formula  case  theory  remark  segregation energy from a substitutional site in bulk MoSi2 (negative if bound) (most stable site) [eV]
Sn substitution for Si at the (112)[1-10] symmetric tilt GB in C11b-type MoSi2  solute concentration at the boundary of 1 atom/0.82 nm²  r²SCAN  not checked against measurements; the solute relaxes over 1 Å off that site  -0.81